- cesium copper protactinium sulfide Cs2Cu2PaS4 (space group C2/m, no. 12): r2SCAN+rVV10 shifted to the HSE06 gap n (E ∥ b, λ = 589 nm) 1.25, refractive index n for 589 nm light polarised almost normal to the a–b plane 2.13, refractive index at 589 nm for light polarized at 4° to a 2.52
- Li7Nb8O24 (space group P1): r2SCAN meta-GGA onset of opposite-spin states below the top of the valence band 0.03 eV, absolute difference between majority- and minority-spin CBM energies 2.63 eV